Simulation summary

* trigonal Cd3Hg2ZnTe6 in P3m1: hybrid DFT (HSE06) atomic volume 34.3 Å³/atom